InAl3As4 (P-43m, cubic), chromium on the indium site, alloy with ordered site occupancies by DD-RSH-CAM (remark: a charge may not be stable; this method missed its lab check) → maximum stable charge state, q_max 1 e
orthorhombic antimony selenide (Pnma, orthorhombic), lead on the antimony site, Wyckoff position 4c, coordinated by 6 Se at an average distance of 2.95 Å by r2SCAN+rVV10 with HSE06 band edges (remark: this method missed its lab check) → maximum stable charge state, q_max 1 e, lowest thermodynamically stable charge state -1 e
tetragonal barium titanate (P4mm, tetragonal), strontium on the titanium site by r2SCAN with HSE06 band edges (remark: the perfect host is probably unstable at 0 K; a further charge may be stable) → maximum stable charge state, q_max 0.00 e, lowest thermodynamically stable charge state -2 e
luzonite Ga3AlAs4 (P-43m), Hf on Ga's site, an ordered alloy by DD-RSH-CAM (remark: this method missed its lab check) → maximum stable charge state, q_max 1 e, lowest thermodynamically stable charge state 0.00 e
rhombohedral lanthanum aluminate, lithium on the lanthanum site by DD-RSH-CAM (remark: a further charge may be stable) → maximum stable charge state, q_max 0.00 e, lowest thermodynamically stable charge state -2 e
PZT 50/50 (Pb2ZrTiO6) (R3m, rhombohedral), cobalt on the titanium site by r2SCAN with HSE06 band edges (remark: a further charge may be stable; this method missed its lab check) → maximum stable charge state, q_max 4 e, lowest thermodynamically stable charge state -2 e
ScAl7N8 (Cm), Ir on Al's site, an ordered alloy, on the 2a site with 4 N neighbours at a mean 1.91 Å by DD-RSH-CAM (remark: a charge may not be stable; the carriers may be the host's own) → maximum stable charge state, q_max 3 e
InAl3P4 (P-43m, cubic), beryllium on the indium site, alloy with ordered site occupancies by r2SCAN with HSE06 band edges (remark: this method missed its lab check) → maximum stable charge state, q_max 0.00 e, lowest thermodynamically stable charge state -1 e
Al7BN8 (Cm, monoclinic), palladium on the aluminum site, ordered-alloy cell, site 4b, N coordination number 4, mean interatomic distance to these N atoms 1.90 Å by DD-RSH-CAM → maximum stable charge state, q_max 4 e, lowest thermodynamically stable charge state -3 e
MgZn7Se8 (F-43m, cubic), erbium on the zinc site, ordered-alloy cell, site 4b, Se coordination number 4, mean interatomic distance to these Se atoms 2.47 Å by HSE06 (remark: this method missed its lab check) → maximum stable charge state, q_max 1 e, lowest thermodynamically stable charge state 0.00 e
Al4Sb3As (P-43m), Pt on Al's site, an ordered alloy by r2SCAN+rVV10 with HSE06 band edges → maximum stable charge state, q_max 1 e, lowest thermodynamically stable charge state -1 e
Ga7AlAs8 (F-43m, cubic), interstitial copper atom, alloy with ordered site occupancies by DD-RSH-CAM (remark: a lower state may be missing; this method missed its lab check) → maximum stable charge state, q_max 1 e, lowest thermodynamically stable charge state 0.00 e